First-principles data

Calculations on the reaction Cl* + SiH4 → H* + SiH3Cl on Cl-capped silicon (100)-(2×1) surface, one Cl on each atom of the dimers (cell footprint 1.18 nm²) with r²SCAN+rVV10 yield a length of the new H-Si bond in the product of 1.49 Å.